First-principles data

Within RPBE//rev-vdW-DF2, CHCHC(C)O(ads) → CCHC(C)O(ads) + H(ads) on the Ru(101̄5) surface (remark: not checked against measurements) is found to have a reaction energy (each species adsorbed separately) of -0.39 eV.